Calculated properties

HSE06 + SOC gives TaO2 (space group I41/a) an intrinsic Seebeck coefficient along the a axis at 600 K of -896 μV K⁻¹. r²SCAN + SOC predicts that ZnRh4Fe3 (space group Pmmm) has a magnetic anisotropy constant K of 0.14 MJ/m³, a magnetocrystalline anisotropy energy of 0.032 meV per magnetic atom, a magnetic anisotropy field HK of 0.24 T, a κ (magnetic hardness) of 0.28 and a theoretical (BH)_max of 239 kJ/m³. r2SCAN predicts that CoVSi (space group Pnma) has an average partial charge on vanadium by Bader partitioning of 1.11 e, an average partial charge on cobalt by Bader partitioning of -0.80 e and an average partial charge on silicon by Bader partitioning of -0.31 e. HSE06 + SOC gives CaSr2AsN (space group Imma) a conductivity-to-relaxation-time ratio (undoped, a direction, 600 K) of 9.4e-05 ×10¹⁸ per Ω m s, a conductivity-to-relaxation-time ratio (undoped, a direction, 900 K) of 0.0058 ×10¹⁸ per Ω m s, a b-axis electrical conductivity per relaxation time σ/τ of the undoped material at 600 K of 3.5e-05 ×10¹⁸ per Ω m s, a b-axis electrical conductivity per relaxation time σ/τ of the undoped material at 900 K of 0.0025 ×10¹⁸ per Ω m s, a conductivity-to-relaxation-time ratio (undoped, c direction, 600 K) of 6.2e-05 ×10¹⁸ per Ω m s and a conductivity-to-relaxation-time ratio (undoped, c direction, 900 K) of 0.0042 ×10¹⁸ per Ω m s.